Crystal & Space group & Theory & Shear elastic modulus [GPa] & Elastic modulus (E) [GPa] \\
\hline
CdSe₃Zn₂ & #44 & r2SCAN+rVV10 & 23 & 62 \\
CuMg30MnO32 & P4/mmm & r2SCAN+U & 115 & 280 \\
KNa8Ag4 & I4/mmm & r²SCAN & 8 & 21 \\
Ca3Cu4Zn4 & Immm & r²SCAN & 26 & 69 \\
C₄NbTi₄ & #87 & r²SCAN & 159 & 385 \\
NiSi₃Sr₂ & #189 & r²SCAN & 34 & 86 \\
CaCoO₁₂P₃Ti & #161 & r2SCAN+U & 54 & 142 \\
Co₂InU₂ & #127 & LDA & 55 & 148 \\
GeO₅Pb₃ & #4 & r²SCAN & 25 & 59 \\
C₃Nb₂Sc & #62 & r²SCAN & 201 & 482 \\
GeInPt & #64 & r²SCAN & 39 & 106 \\
Ag₃Ba₂In₂ & #63 & r²SCAN & 16 & 43 \\
CuKSe₃Zr & #63 & r²SCAN & 23 & 57 \\
PbPt & #194 & r²SCAN & 34 & 92 \\
Al₂GeMo₃Si₃ & #5 & r2SCAN+rVV10 & 144 & 347 \\
stannic carbonate & #205 & r²SCAN & 24.2 & 65.4 \\
Bi₃Ho₁₀In₃ & #189 & r2SCAN+rVV10 & 44 & 109 \\
Y3Au4Zn2 & Amm2 & r2SCAN+rVV10 & 30 & 83 \\
BaO₇Sr₂Ti₂ & #139 & r²SCAN & 90 & 225 \\
SrCu3Mn4O12 & Im-3 & r2SCAN+U+rVV10 & 134 & 334 \\
Bi₄ThY₃ & #65 & r²SCAN & 36 & 91 \\
C₂In₂NbTi₃ & #156 & r²SCAN & 106 & 257 \\
Ba₂N₃U & #67 & r²SCAN & 33 & 84 \\
CuVO(SeO3)2 & P21/c & r2SCAN+U & 21 & 51 \\